First-principles data

| Compound | Symmetry | Theory | Result |
|---|---|---|---|
| K$_4$AcPu$_3$O$_{12}$ | I4/mmm | r2SCAN | m$_e$* 6.90 m_e |
| Na$_2$AuZn$_3$ | R$\bar{3}$m | r2SCAN | DOS(E$_F$) (with SOC) 0.47 per eV per atom |
| KTb(SeO4)2 | P-3 | r2SCAN | valence-band separation E$_{v1}$ − E$_{v2}$ 0.00 eV |
| FeP$_4$O$_{12}$ | C2/c | r2SCAN+U | V$_{zz}$ at the Fe nucleus -2.17 ×10²¹ V/m²; Fe-site field-gradient asymmetry parameter 0.13 |
| AuSe$_2$ | Pma2 | r2SCAN | calculated VBM–CBM gap 0.0 eV |
| Ba$_2$CuSi | Amm2 | r2SCAN | Ba 5d PDOS at E$_F$ (states/eV/Ba atom) 0.89; Cu 3d PDOS at E$_F$ (states/eV/Cu atom) 0.086; Si 3p PDOS at E$_F$ (states/eV/Si atom) 0.35 |
| Li$_2$AuIn | F$\bar{4}$3m | r2SCAN | incompressibility 62 GPa |
| praseodymium monosilicide | Pnma | r2SCAN | volume-normalized absorption cross section of a small nanosphere in water (400–700 nm) 13 μm²/μm³; volume-normalized absorption cross section of a small nanosphere in water (700–1350 nm) 5.6 μm²/μm³ |
| ZnGaF$_6$ | R$\bar{3}$ | r2SCAN | average volume per atom 12 Å3/atom |
| CdBrCl$_2$ | P$\bar{1}$ | r2SCAN+rVV10 | m$_e$* 1.40 m_e |
| CaZnSiO$_4$ | Cmcm | r2SCAN | energy above the ground-state hull 54 meV atom⁻¹; cohesive energy (E$_{coh}$) 5.55 eV atom⁻¹; D$_{calc}$ 3.90 g/cm3 |
| Mg3ReH7 | P63/mmc | r2SCAN | m$_e$* 1.10 m_e |